Computed values

With MACE-MPA-0 (machine-learned potential), we obtain for RuCuZnSn (F-43m) (remark: without LO-TO splitting) a highest optical phonon frequency at Γ of 178 1/cm.

Calculations on LaTaAs (P4/nmm) with PBEsol (remark: without LO-TO splitting) yield a highest optical phonon frequency at Γ of 213 1/cm.

Calculations on WC-type ruthenium monoboride (biaxially strained by +2% in the (10-10) plane) with PET-OMAD-S (machine-learned potential) (remark: without LO-TO splitting) yield a highest optical phonon frequency at Γ of 547 1/cm.

Calculations on Ga4P3As (P3m1) (biaxially strained by +0.5% in the (11-20) plane) with PBEsol (remark: without LO-TO splitting) yield a highest optical phonon frequency at Γ of 370 1/cm.

With PET-OMat-S (machine-learned potential), we obtain for NbAu4 (I4/m) (-1.6% uniaxial strain along [001]) (remark: without LO-TO splitting) a highest optical phonon frequency at Γ of 154 1/cm.

Calculations on AgF2 (P21/c) (+1% biaxial strain in the (001) plane, other dimensions held) with HSE06 (remark: without LO-TO splitting) yield a highest optical phonon frequency at Γ of 471 1/cm.

Calculations on Ca3PbS4 (P4/mmm) (at 8 GPa) with PBEsol (remark: without LO-TO splitting) yield a highest optical phonon frequency at Γ of 302 1/cm.

With MACE-MPA-0 (machine-learned potential), we obtain for In4Al4P3As5 (Cm) (remark: without LO-TO splitting) a highest optical phonon frequency at Γ of 383 1/cm.

With r2SCAN, we obtain for Ga2AlBP4 (Amm2) (-3% [010] uniaxial strain) (remark: without LO-TO splitting) a highest optical phonon frequency at Γ of 641 1/cm.

Calculations on La2Co4AsP3 (Amm2) with r2SCAN (remark: without LO-TO splitting) yield a highest optical phonon frequency at Γ of 379 1/cm.

Calculations on tetragonal tungstic oxide (P4/ncc) (-1.5% [110] uniaxial strain) with r2SCAN (remark: without LO-TO splitting) yield a highest optical phonon frequency at Γ of 1081 1/cm.

Calculations on Ba2Sr2P2O (I4/mmm) (biaxially strained by -1% in the (001) plane) with r2SCAN (remark: without LO-TO splitting) yield a highest optical phonon frequency at Γ of 360 1/cm.